Simulation summary

At the HSE06 level, KCaUCl6 in P-31c shows a computed Eg (direct) of 3.33 eV.
At the r2SCAN level, La2Co3RuAs4 in P-4m2 shows a d(log moment)/d(log volume) of 6.09 and a bulk modulus −V(∂P/∂V) of 133 GPa.
According to HSE06, SrAgNiF6 in P21/c has a computed Eg (direct) of 1.76 eV.
According to r2SCAN, BaPt2Al in Pmmn has a Drude plasma energy ħΩ_p of 4.34 eV, an rms band velocity at the Fermi level of 6.92 ×10⁵ m/s, a λ × ρ0 of 19.4 ×10⁻¹⁶ Ω m², a plasma frequency along the direction where it is lowest of 1.61 eV, an ωp,max of 5.29 eV and a figure of merit ρλ along the optimal transport axis of 12.6 ×10⁻¹⁶ Ω m².
At the r²SCAN+rVV10 shifted to the HSE06 gap level, C21H13ClO in P-1 shows a zero-frequency electronic refractive index of 1.97, an electronic part of the relative permittivity (εel) of 3.89, a refractive index n (λ = 589 nm) of 2.15, a Δn (long-wavelength limit) of 0.549, a refractive-index anisotropy at 589 nm of 0.828 and an optical absorption edge at 1 μm⁻¹ (direct transitions only) of 2.63 eV.
At the r2SCAN level, Ca2CuAl4Ge2 in I4/mmm shows a Drude plasma energy ħΩ_p of 3.85 eV, an rms band velocity at the Fermi level of 6.03 ×10⁵ m/s, a λ × ρ0 of 21.7 ×10⁻¹⁶ Ω m², a plasma frequency along the direction where it is lowest of 2.65 eV, an ωp,max of 4.33 eV and a figure of merit ρλ along the optimal transport axis of 18.2 ×10⁻¹⁶ Ω m².
At the r2SCAN level, Y3Cu8In in R3m shows a volume-specific absorption cross-section σ_abs/V of a small sphere in H₂O (400–700 nm) of 17 μm²/μm³ and a volume-specific absorption cross-section σ_abs/V of a small sphere in H₂O (700–1350 nm) of 5.1 μm²/μm³.
According to r2SCAN, HoNi4B in P6/mmm has a Ho-5d N(EF) per eV per Ho atom of 0.27, a Ni-3d N(EF) per eV per Ni atom of 0.34 and a B-2p N(EF) per eV per B atom of 0.23.
According to r²SCAN shifted to the HSE06 gap, KTl2Rh3F12 in R-3m has an optical absorption edge at 1 μm⁻¹ (direct transitions only) of 3.41 eV, a computed absorption onset relative to the band gap of 0.19 eV, an optical absorption edge at 10 μm⁻¹ (direct transitions only) of 3.81 eV, a direct-transition absorption coefficient α(589 nm) of 0.00 per μm and an ideal PCE at 0.5 μm absorber thickness (direct transitions only) of 1.7 %.
According to r2SCAN, Sr2Cu5Au12 in R-3m has a Re εr at 633 nm wavelength of -10 and a dielectric loss factor ε″ at 633 nm wavelength of 8.8.
According to r²SCAN+rVV10, Y6Ir2Te3Se in C2/m has an elastic shear modulus of 37.3 GPa, an elastic modulus (E) of 95.3 GPa, a Poisson ratio (ν) of 0.28, a mass per unit volume of 7.16 g/cm3, a bulk modulus −V(∂P/∂V) of 71.4 GPa and a universal elastic anisotropy (AU) of 0.71.
At the r2SCAN level, Ba2Pt2Ga in C2/c shows a Re εr at 633 nm wavelength of -2.7 and a dielectric loss factor ε″ at 633 nm wavelength of 17.
According to r2SCAN, Sr2Zn3Al2 in C2/m has a reflectivity at 450 nm of 61 %, a reflectivity at 550 nm of 62 %, a reflectivity at 633 nm of 61 % and a reflectivity at 650 nm of 61 %.
At the r2SCAN level, W2Mo9 in C2/m shows a W 5d electron count per atom (filled states) of 4.8, a band center ε_5d − EF of occupied W states of -3.12 eV, a Mo 4d electron count per atom (filled states) of 5.2 and a band center ε_4d − EF of occupied Mo states of -3.02 eV.
According to r²SCAN+U, Na2CuVF7 in Pnma has a net magnetization of 0.1 μ_B/atom.
At the r2SCAN level, CaLaPd2As2 in P-3m1 shows an elastic shear modulus of 36.7 GPa, an elastic modulus (E) of 96.3 GPa, a Poisson ratio (ν) of 0.31, a mass per unit volume of 6.85 g/cm3, a bulk modulus −V(∂P/∂V) of 79.7 GPa and a universal elastic anisotropy (AU) of 0.66.